Computed values

When InGaZnO4:Si (R3m) at a doping concentration of 7.7×10²⁰ cm⁻³ (6.25% of Ga replaced) (periodically doped crystal, Ga and Zn segregated by layer, neutral dopants, cell held at the pristine r2SCAN size and shape, no spin-orbit interaction) is calculated with DFT-r2SCAN (remark: not checked against measurements), the Fermi level above the conduction band edge (undoped host with as many electrons in rigid bands) is 1.000 eV and the density of states at the Fermi level (undoped host with as many electrons in rigid bands) is 1.5e+21 per eV per cm³.
When the tantalum interstitial (Ta_i) in diamond-cubic Ge is calculated with r²SCAN with HSE06 band edges (remark: an unsure finite-size correction; a lower state may be missing; unreliable, as a larger cell changes the relaxation energy greatly; this method missed its lab check on levels), the mean phonon energy (hole capture at charge 0) is 20 meV.